Simulation summary

With LDA, we obtain for Co4CuRuAl2 in Cmmm (remark: doubtful: it includes the strain energy of another functional's geometry) a formation energy of -0.14 eV per atom. With RPA@r2SCAN, we obtain for ZrTiSe2Te2 in P-3m1 a formation energy of -1.13 eV per atom. With rSCAN, we obtain for Hf3Zr2NbN6 in P3m1 (remark: doubtful: it includes the strain energy of another functional's geometry) a formation energy of -1.83 eV per atom. With PBEsol, we obtain for ZrTi2Pt in Ama2 a formation energy of -0.61 eV per atom. With LDA, we obtain for Ta2WZrSe8 in P-6m2 (remark: doubtful: it includes the strain energy of another functional's geometry) a formation energy of -0.80 eV per atom. With PBEsol, we obtain for SrSiF in R-3m a formation energy of -2.13 eV per atom. With PET-OMat-S (machine-learned potential), we obtain for Ru8Ni in I4/mmm a formation energy of 0.12 eV per atom. With WC, we obtain for La2PdZnAs2O2 in P-4m2 a formation energy of -1.87 eV per atom. Calculations on C23H12F3NO6Te4 in P-1 with r2SCAN+D3(BJ) (remark: doubtful: it includes the strain energy of another functional's geometry) yield a formation energy of -0.26 eV per atom. With PET-OMAD-S (machine-learned potential), we obtain for SnGe2 in P6_222 a formation energy of 0.22 eV per atom. Calculations on Ba2SrY3Ag3Sn3 in Imm2 with r2SCAN yield a formation energy of -0.48 eV per atom. Calculations on MgGeSe2 in P4/mmm with RPA@r2SCAN yield a formation energy of -0.79 eV per atom. Calculations on Mg6AgGa2 in P-62m with HSE06 yield a formation energy of -0.15 eV per atom. Calculations on magnesium indium selenide in P-42m with LDA (remark: doubtful: it includes the strain energy of another functional's geometry) yield a formation energy of -0.73 eV per atom. With r2SCAN, we obtain for CoRu2Pd in P4/mmm (remark: doubtful: it includes the strain energy of another functional's geometry) a formation energy of 0.25 eV per atom. With PET-MAD-S 1.6 (machine-learned potential), we obtain for PdGaF6 in P-1 a formation energy of -2.11 eV per atom. Calculations on a sheet of Na3Ga3Se4Te2 with PBEsol yield a formation energy of -0.53 eV per atom. Calculations on Hf2S2SeTe in Pm with PET-OMAD-S (machine-learned potential) (remark: doubtful: it includes the strain energy of another functional's geometry) yield a formation energy of -1.18 eV per atom. Calculations on C8H6Cl2N2 in Pca21 with MS-PBEl (remark: doubtful: it includes the strain energy of another functional's geometry) yield a formation energy of -0.07 eV per atom. Calculations on Pb3HgTe4 in P1 with r2SCAN yield a formation energy of -0.38 eV per atom. Calculations on Ba2AuN in Cmcm with HSE06 (remark: doubtful: it includes the strain energy of another functional's geometry) yield a formation energy of -0.53 eV per atom. With rev-vdW-DF2, we obtain for NbSeTe in P1 a formation energy of -0.63 eV per atom. With PBEsol, we obtain for BaCuIn in C2/m a formation energy of -0.23 eV per atom. Calculations on As4Se2S3 in C2/c with LDA (remark: doubtful: it includes the strain energy of another functional's geometry) yield a formation energy of -0.04 eV per atom.